Ge7 Si1 [No. 115], (001)-plane biaxial strain: -0.8% by Tersoff (force field) -> strain energy 1.388 meV atom⁻¹, mean in-plane stress σ_∥ (positive = tensile) -1.263 GPa
La3 Mg3 Pd1 Pt2 [No. 189], (0001) biaxial strain, ε_∥ = +1%, ε_⊥ = 0 by PET-OMat-S (machine-learned potential) -> strain energy 1.932 meV atom⁻¹, mean in-plane stress σ_∥ (positive = tensile) 1.270 GPa
Br2 O4 Pb2 Sn1 Te1 [No. 38], (100)-plane biaxial strain: -2.4% by PET-OMat-S (machine-learned potential) -> strain energy 6.802 meV atom⁻¹, mean in-plane stress σ_∥ (positive = tensile) -2.222 GPa
Ag3 As2 O8 Sc1 [No. 12], (100) biaxial strain, ε_∥ = +2.4%, ε_⊥ = 0 by MACE-MPA-0 (machine-learned potential) -> strain energy 7.195 meV atom⁻¹, mean in-plane stress σ_∥ (positive = tensile) 3.170 GPa
Co1 Mo1 Ru3 Ti3 [No. 99], (100)-plane biaxial strain: +2% by HSE06 (remark: doubtful) -> strain energy 15.54 meV atom⁻¹, mean in-plane stress σ_∥ (positive = tensile) 8.581 GPa
In3 Rh1 [No. 136], (110)-plane biaxial strain: +0.75% by PET-OMat-S (machine-learned potential) -> strain energy 0.968 meV atom⁻¹, mean in-plane stress σ_∥ (positive = tensile) 0.878 GPa
Cs2 F5 K1 O1 Sn1 [No. 107], -0.8% axial strain in the [110] direction by PBEsol -> strain energy 0.281 meV atom⁻¹, uniaxial stress (tension positive) -0.521 GPa
O8 Pb1 Sn3 [No. 6], (001)-plane biaxial strain: +1% by MACE-MPA-0 (machine-learned potential) -> strain energy 0.997 meV atom⁻¹, mean in-plane stress σ_∥ (positive = tensile) 1.204 GPa
NbCoCu4 [F-43m], +1.5% biaxial strain in the (001) plane by PBEsol -> strain energy 5.524 meV atom⁻¹, mean in-plane stress σ_∥ (positive = tensile) 4.745 GPa
Cd1 Pb4 Se5 [No. 139], (110) biaxial strain, ε_∥ = +2%, ε_⊥ = 0 by MACE-MPA-0 (machine-learned potential) -> strain energy 6.564 meV atom⁻¹, mean in-plane stress σ_∥ (positive = tensile) 1.623 GPa
beta-cristobalite SiO2 [No. 122], (100)-plane biaxial strain: +1.2% by LDA -> strain energy 1.248 meV atom⁻¹, mean in-plane stress σ_∥ (positive = tensile) 1.252 GPa
Mg1 S3 Te3 Zn5 [No. 156], +0.75% axial strain in the [11-20] direction by PET-OMAD-S+D3(BJ) (machine-learned potential) -> strain energy 0.265 meV atom⁻¹, uniaxial stress (tension positive) 0.491 GPa
36H-SiC [P3m1], +0.5% biaxial strain in the (0001) plane by Vashishta (force field) -> strain energy 0.723 meV atom⁻¹, mean in-plane stress σ_∥ (positive = tensile) 2.223 GPa
β-Li3PO4 [No. 31], -3% axial strain in the [100] direction by PET-OMat-S (machine-learned potential) -> strain energy 2.779 meV atom⁻¹, uniaxial stress (tension positive) -3.093 GPa
NiRuF6 [P312], -3% uniaxial strain along [1-100] by r2SCAN (remark: doubtful) -> strain energy 3.146 meV atom⁻¹
Al2 In1 N4 Sc1 [No. 156], uniaxially strained by -3% along [0001], zero transverse strain by PET-OMat-S (machine-learned potential) -> strain energy 9.831 meV atom⁻¹, uniaxial stress (tension positive) -8.042 GPa
Li5HF4 [R-3m], +3% biaxial strain in the (0001) plane by PET-MAD-S 1.6+D3(BJ) (machine-learned potential) -> strain energy 6.875 meV atom⁻¹, mean in-plane stress σ_∥ (positive = tensile) 4.465 GPa
α-CO, uniaxially strained by -3.6% along [001], zero transverse strain by r2SCAN+D4 -> strain energy 1.939 meV atom⁻¹, uniaxial stress (tension positive) -0.321 GPa
C4 Ca1 O4 [No. 141], uniaxially strained by +1.6% along [100], zero transverse strain by CHGNet 0.3.0 (machine-learned potential) -> strain energy 0.854 meV atom⁻¹, uniaxial stress (tension positive) 1.166 GPa
double perovskite LiLa2NbO6, +0.5% axial strain in the [001] direction by PET-MAD-S 1.6+D3(BJ) (machine-learned potential) -> strain energy 0.143 meV atom⁻¹, uniaxial stress (tension positive) 0.739 GPa
Ge2 I6 Sr1 [No. 12], (001)-plane biaxial strain: -1% by r2SCAN+rVV10 -> strain energy 0.689 meV atom⁻¹, mean in-plane stress σ_∥ (positive = tensile) -0.257 GPa
O3 Pb1 Sn1 [No. 140], (001)-plane biaxial strain: +1.5% by PBEsol -> strain energy 4.470 meV atom⁻¹, mean in-plane stress σ_∥ (positive = tensile) 3.611 GPa
Hf4Fe4Cu2Rh2AlIn3 [Fmm2], +0.5% biaxial strain in the (001) plane by CHGNet 0.3.0 (machine-learned potential) -> strain energy 0.272 meV atom⁻¹, mean in-plane stress σ_∥ (positive = tensile) 0.559 GPa
Ge2 Ir1 Rh1 Sr1 [No. 119], (110)-plane biaxial strain: +0.5% by PET-MAD-S 1.6 (machine-learned potential) -> strain energy 0.526 meV atom⁻¹, mean in-plane stress σ_∥ (positive = tensile) 0.910 GPa